Calculated properties

SnGe2Te6 (C2/c) | DFT-PBEsol | VRH shear modulus G: 9.10 GPa | Hill Young's modulus E_H: 23.17 GPa | ν_H: 0.274 | longitudinal sound velocity v_l (polycrystalline): 2.272 km/s | transverse elastic wave velocity in the polycrystal: 1.268 km/s
CaMnSi2O6 (R-3) | PET-OMat-S (machine-learned potential) | VRH shear modulus G: 33.14 GPa | Hill Young's modulus E_H: 87.37 GPa | single-crystal elastic constant C11: 166.3 GPa | single-crystal elastic constant C12: 71.63 GPa | single-crystal elastic constant C13: 49.89 GPa | single-crystal elastic constant C33: 89.69 GPa